Computed values

PBEsol gives Sr2MnO4 (space group I4/mmm) an a of 3.752 Å and a unit-cell parameter c of 12.43 Å. As measured, Sr2MnO4 (I4/mmm) has a = 3.79, c = 12.43 Å (K2MgF4 type).

PBEsol predicts that a (001)-oriented film of NiGe (roughly 9 angstroms thick) has an a of 3.438 Å, a lattice parameter b of 5.316 Å, an average nearest-neighbour interatomic distance of 2.333 Å and a distance between the outermost atomic planes of 7.489 Å.

PBE+D3(BJ) gives NbMoS₄ (space group P-6m2, hexagonal) an a of 3.226 Å and a unit-cell parameter c of 11.97 Å.

PBE predicts that ordered CdS₀.₂Te₀.₈ (space group R3m, rhombohedral) has an a of 4.584 Å, a unit-cell parameter c of 56.12 Å, a theoretical density of 5.387 g/cm³, an average nearest-neighbour interatomic distance of 2.771 Å and a minimum nearest-neighbour distance of 2.566 Å.

PBEsol predicts that manganese at the iridium position in IrAl₃ (space group Pm-3m, cubic) (on 1 of 8 sublattice sites) has an a of 3.844 Å, a ⟨d⟩ from the doped site to its 12 NNs of 2.710 Å and a per-atom volume change ΔV/V_0 of -0.132 %.

PBE predicts that phosphorus at the germanium position in ordered Sn₀.₂₅Si₀.₆₂₅Ge₀.₁₂₅ (space group P3m1, trigonal) (on 1 of 4 sublattice sites) has an a of 4.095 Å, a unit-cell parameter c of 13.37 Å, a ⟨d⟩ from the doped site to its 4 NNs of 2.421 Å and a per-atom volume change ΔV/V_0 of -0.790 %.

PBEsol gives Zr₂AlN MAX phase an a of 3.223 Å and a unit-cell parameter c of 14.32 Å.

PBEsol predicts that bismuth at the zinc position in ordered Mg₀.₅Zn₀.₅GeO₃ (space group R3, rhombohedral) (on 1 of 4 sublattice sites) has an a of 5.055 Å, a unit-cell parameter c of 14.08 Å, a ⟨d⟩ from the doped site to its 3 NNs of 2.232 Å and a per-atom volume change ΔV/V_0 of 5.327 %.

PBE+D3(BJ) gives WTaS₂Se₂ (space group P3m1, trigonal) an a of 3.290 Å and a unit-cell parameter c of 12.35 Å.

PBEsol gives GeTi₃O₈ (space group R3m, rhombohedral) an a of 5.828 Å, a unit-cell parameter c of 28.65 Å, a theoretical density of 2.035 g/cm³, an average nearest-neighbour interatomic distance of 1.776 Å and an average nearest-neighbor distance around Ti (CN = 4) of 1.801 Å.

PBE gives HfZrTiN₃ (space group C2, monoclinic) an a of 5.489 Å, a lattice parameter b of 9.499 Å and a unit-cell parameter c of 3.170 Å.

PBEsol gives YNbO4 (space group P2/c) an a of 5.090 Å, a lattice parameter b of 5.396 Å, a unit-cell parameter c of 5.283 Å and a ∠(a, c) of the conventional cell of 96.10 °.

PBEsol predicts that As substituting for Te (site 1 of 2) in Pb5SSe2Te2 (space group Cm) (1 in 6) has an a of 7.587 Å, a lattice parameter b of 4.347 Å, a unit-cell parameter c of 17.86 Å, a ⟨d⟩ from the doped site to its 6 NNs of 2.974 Å and a per-atom volume change ΔV/V_0 of -1.847 %.

r²SCAN predicts that oxygen at the phosphorus position in a sheet of BP (on 1 of 16 sublattice sites) has an a of 3.157 Å, a distance between the outermost atomic planes of 0.000 Å, a ⟨d⟩ from the doped site to its 3 NNs of 1.571 Å and a change in the in-plane area per atom of -2.675 %.

PBEsol gives SnGe₄Si (space group P3m1, trigonal) an a of 4.092 Å and a unit-cell parameter c of 10.03 Å.

PBE gives HfWO₄ (space group Pmn2₁, orthorhombic) an a of 3.035 Å, a lattice parameter b of 9.820 Å, a unit-cell parameter c of 4.911 Å, a theoretical density of 9.675 g/cm³, an average nearest-neighbour interatomic distance of 2.021 Å and a minimum nearest-neighbour distance of 1.961 Å.

PBEsol gives a (001)-oriented film of YSb (roughly 12 angstroms thick) an a of 4.326 Å, an average nearest-neighbour interatomic distance of 3.022 Å and a distance between the outermost atomic planes of 9.437 Å.

rev-vdW-DF2 predicts that ordered Sn₀.₅Ge₀.₅Se₀.₇₅Te₀.₂₅ (space group Pm, monoclinic) has an a of 4.623 Å, a lattice parameter b of 4.078 Å, a unit-cell parameter c of 11.32 Å, a theoretical density of 5.815 g/cm³, an average nearest-neighbour interatomic distance of 2.687 Å and a ∠(a, c) of the conventional cell of 90.65 °.

PBEsol predicts that ordered CdS₀.₅Se₀.₅ (space group P3m1, trigonal) has an a of 4.216 Å and a unit-cell parameter c of 6.884 Å.

PBEsol predicts that silicon at the phosphorus position (site 2 of 4) in Ca₂SnP₂Cl₂ (space group Pm, monoclinic) (with 12.5% silicon) has an a of 7.407 Å, a lattice parameter b of 3.976 Å, a unit-cell parameter c of 12.44 Å, a mean shortest interatomic distance from the doping site of 2.437 Å and a per-atom volume change ΔV/V_0 of 0.878 %.

PBEsol gives GeSiO4 (space group Pc) an a of 5.030 Å, a lattice parameter b of 5.110 Å and a unit-cell parameter c of 8.635 Å.

rVV10 predicts that cadmium at the indium position in InCl (space group Cmcm, orthorhombic) (with 12.5% cadmium) has an a of 4.356 Å, a lattice parameter b of 12.19 Å, a unit-cell parameter c of 4.334 Å, a ⟨d⟩ from the doped site to its 5 NNs of 3.005 Å and a per-atom volume change ΔV/V_0 of -2.977 %.

PBE gives ordered Sn₀.₁₂₅Si₀.₈₇₅ (space group P-43m, cubic) an a of 5.612 Å.

PBE predicts that MgTe (space group F-43m, cubic) has an a of 6.508 Å. In the lab, MgTe (F-43m) shows a = 6.42 Å (zincblende).

PBE predicts that C substituting for P (next to 3 Ga and 1 In) in CuPt-ordered InGaP2 (space group R3m) (under +1.5% of biaxial strain in the (0001) plane ({111} on the underlying cubic axes), 1 in 14) has an a of 4.114 Å, a unit-cell parameter c of 19.50 Å, a ⟨d⟩ from the doped site to its 4 NNs of 2.148 Å and a per-atom volume change ΔV/V_0 of -1.466 %.

PBEsol gives TiSiC₂ (space group P3m1, trigonal) an a of 3.194 Å and a unit-cell parameter c of 21.04 Å.

PBE gives lead at the copper position in KCuZrS₃ (space group Cmcm, orthorhombic) (on 1 of 6 sublattice sites) an a of 3.747 Å, a lattice parameter b of 14.54 Å, a unit-cell parameter c of 10.15 Å, a ⟨d⟩ from the doped site to its 4 NNs of 2.679 Å and a per-atom volume change ΔV/V_0 of 4.444 %.

r²SCAN predicts that carbon at the nitrogen position (site 5 of 8) in ordered In₀.₃₇₅Ga₀.₂₅Al₀.₃₇₅N (space group Pm, monoclinic) (with 12.5% carbon) has an a of 5.806 Å, a lattice parameter b of 3.243 Å, a unit-cell parameter c of 10.80 Å, a ⟨d⟩ from the doped site to its 4 NNs of 2.053 Å and a per-atom volume change ΔV/V_0 of 2.008 %.

PBE gives ordered LiTa₀.₅Nb₀.₅O₃ (space group C2, monoclinic) an a of 5.094 Å, a lattice parameter b of 9.715 Å, a unit-cell parameter c of 5.144 Å, a theoretical density of 5.092 g/cm³, an average nearest-neighbour interatomic distance of 1.982 Å and a ∠(a, c) of the conventional cell of 100.5 °.

r²SCAN gives HfTaNbC₃ (space group I4mm, tetragonal) an a of 3.200 Å and a unit-cell parameter c of 13.55 Å.

PBE+D3(BJ) predicts that Mo2Se3Te (space group P3m1) has an a of 3.331 Å and a unit-cell parameter c of 25.92 Å.

PBEsol predicts that zinc at the aluminum position in CsAlO₂ (space group Fd-3m, cubic) (on 1 of 8 sublattice sites) has an a of 8.189 Å, a ⟨d⟩ from the doped site to its 4 NNs of 1.894 Å and a per-atom volume change ΔV/V_0 of 2.559 %.